First-principles data

[TASK] O vacancy defect near the polar-face SiO₂/4H-SiC interface, model no. 3, 0.8 Å into the amorphous SiO2 from interface 1, the Si face, (0001), of 4H-SiC against SiO2, at a site bonded to 2 Si (remark: one site in one model; shallow levels aren't counted): thermodynamically stable charge state over the entire 4H-SiC band gap = 0.00 e